Simulation summary

r2SCAN on HSE06 geometries predicts that Al on Hf's site next to F on O's site in HfO2 (Pca21) (charge +1, spin 1/2, on the O site with 3 Hf at a mean 2.10 Å, about C1 symmetry, nucleus: O with 1 Al at 1.89 Å and 2 Hf at 2.30 to 2.55 Å, with the most spin) (remark: a lower, rearranged state exists; the electron may be partly the host's own) has a quadrupole coupling eQVzz/h of ¹⁷O of -9.57 MHz and a net spin on the atom (in its Voronoi cell) of 0.626 electrons. r2SCAN on HSE06 geometries gives a Nb–N defect pair (Nb_Zr–N_O) in baddeleyite (O2Zr) (charge -1, spin 1/2, on the O site with 4 Zr at a mean 2.21 Å, about C1 symmetry, nucleus: O with 3 Zr at 2.13 to 2.25 Å and 1 Nb at 2.28 Å, 2.28 Å from the atom with the most spin) a quadrupole coupling eQVzz/h of ¹⁷O of 0.50 MHz and a net spin on the atom (in its Voronoi cell) of 0.024 electrons. r2SCAN on HSE06 geometries gives a La–Ga defect pair (La_Al–Ga_Al) in corundum (Al2O3) (charge +1, spin 1/2, about C1 symmetry, nucleus: O with 3 Al at 1.87 to 2.00 Å and 1 O at 2.13 Å, with the most spin) a quadrupole coupling eQVzz/h of ¹⁷O of -7.54 MHz and a net spin on the atom (in its Voronoi cell) of 0.500 electrons. r2SCAN on HSE06 geometries predicts that C on O's site next to Sr on Hf's site in HfZrO4 (Pc) (polar orthorhombic phase, Hf and Zr in alternate (001) planes, charge -1, spin 1/2, on the O site with 2 Hf and 1 Zr at a mean 2.11 Å, about C1 symmetry, nucleus: O with 2 Zr at 2.05 to 2.18 Å and 1 Hf at 2.12 Å, 2.83 Å from the atom with the most spin) has a quadrupole coupling eQVzz/h of ¹⁷O of 1.86 MHz and a net spin on the atom (in its Voronoi cell) of 0.027 electrons. r2SCAN on HSE06 geometries predicts that an Y–N defect pair (Y_Hf–N_O) in HfO4Si (I4_1/amd, #141) (charge 0, spin 1, about Cs symmetry, nucleus: O with 1 Si at 1.63 Å and 2 Hf at 2.13 to 2.29 Å, 2.59 Å from the atom with the most spin, mean of 2 alike) has a quadrupole coupling eQVzz/h of ¹⁷O of -2.26 MHz and a net spin on the atom (in its Voronoi cell) of 0.074 electrons.